First-principles data

## trigonal BiInS$_2$ (bismuth indium sulfide) [P3m1]
HSE06 hybrid DFT results
theoretical band gap in the presence of spin-orbit coupling: 0.00 eV

## Ni2MnPtO8 [P2/m]
r2SCAN+U results
theoretical band gap in the presence of spin-orbit coupling: 0.00 eV

## tetragonal Ti$_8$Nb$_2$CrSb$_5$ (titanium niobium chromium antimonide) [I422]
r2SCAN meta-GGA results
theoretical band gap in the presence of spin-orbit coupling: 0.00 eV

## tetragonal Pt$_5$InBi intermetallic [P4/mmm]
r2SCAN meta-GGA results
theoretical band gap in the presence of spin-orbit coupling: 0.00 eV

## cubic La$_3$SnO (lanthanum tin oxide) [Pm$\bar{3}$m]
r2SCAN+rVV10 results
theoretical band gap in the presence of spin-orbit coupling: 0.00 eV

## cubic Au$_4$BiSb$_3$ (gold bismuth antimonide) [Pm$\bar{3}$m]
HSE06 hybrid DFT results
theoretical band gap in the presence of spin-orbit coupling: 0.00 eV

## WRh2Ir [Ama2]
r2SCAN meta-GGA results
theoretical band gap in the presence of spin-orbit coupling: 0.00 eV

## orthorhombic La$_2$Pt$_3$Ga intermetallic [Fmmm]
r2SCAN meta-GGA results
theoretical band gap in the presence of spin-orbit coupling: 0.00 eV

## LaIrSnH2 [P63/mmc]
r2SCAN meta-GGA results
theoretical band gap in the presence of spin-orbit coupling: 0.00 eV

## orthorhombic Cs$_2$NaPbP$_2$ (cesium sodium lead phosphide) [Ibam]
r2SCAN+rVV10 results
theoretical band gap in the presence of spin-orbit coupling: 0.00 eV

## orthorhombic Sc$_3$HfCo$_4$ intermetallic [Pmmm]
r2SCAN meta-GGA results
theoretical band gap in the presence of spin-orbit coupling: 0.00 eV

## monoclinic Hg$_2$SnS (mercury tin sulfide) [P2$_1$/m]
HSE06 hybrid DFT results
theoretical band gap in the presence of spin-orbit coupling: 0.00 eV

## Pd9AgBi2 [P4/mmm]
r2SCAN meta-GGA results
theoretical band gap in the presence of spin-orbit coupling: 0.00 eV

## orthorhombic CdBi$_2$ intermetallic [Pnnm]
r2SCAN+rVV10 results
theoretical band gap in the presence of spin-orbit coupling: 0.00 eV

## monoclinic Sr$_2$GaBiAs (strontium gallium bismuth arsenide) [P2$_1$/m]
r2SCAN+rVV10 results
theoretical band gap in the presence of spin-orbit coupling: 0.00 eV

## cubic Ir$_3$InB (iridium indium boride) [Pm$\bar{3}$m]
r2SCAN meta-GGA results
theoretical band gap in the presence of spin-orbit coupling: 0.00 eV

## tetragonal GaSnSe$_2$ (gallium tin selenide) [I4/mcm]
HSE06 hybrid DFT results
theoretical band gap in the presence of spin-orbit coupling: 0.00 eV

## tetragonal Zr$_2$RuIr$_3$Si$_4$ (zirconium ruthenium iridium silicide) [P$\bar{4}$m2]
r2SCAN meta-GGA results
theoretical band gap in the presence of spin-orbit coupling: 0.00 eV

## monoclinic Zr$_2$FeSb (zirconium iron antimonide) [P2$_1$/m]
r2SCAN meta-GGA results
theoretical band gap in the presence of spin-orbit coupling: 0.00 eV

## tetragonal NdIr$_4$B$_4$ (neodymium iridium boride) [P4$_2$/n]
r2SCAN meta-GGA results
remark: 4f levels left out
theoretical band gap in the presence of spin-orbit coupling: 0.00 eV

## cubic AgPd$_2$Te$_4$ (silver palladium telluride) [Fd$\bar{3}$m]
r2SCAN+rVV10 results
theoretical band gap in the presence of spin-orbit coupling: 0.00 eV

## V2Pt9Au [P4/mmm]
r2SCAN meta-GGA results
theoretical band gap in the presence of spin-orbit coupling: 0.00 eV

## rhombohedral Bi$_3$Se$_4$ (bismuth selenide) [R$\bar{3}$m]
r2SCAN+rVV10 results
theoretical band gap in the presence of spin-orbit coupling: 0.00 eV

## tetragonal TaNi$_2$Pd intermetallic [I4/mmm]
r2SCAN meta-GGA results
theoretical band gap in the presence of spin-orbit coupling: 0.00 eV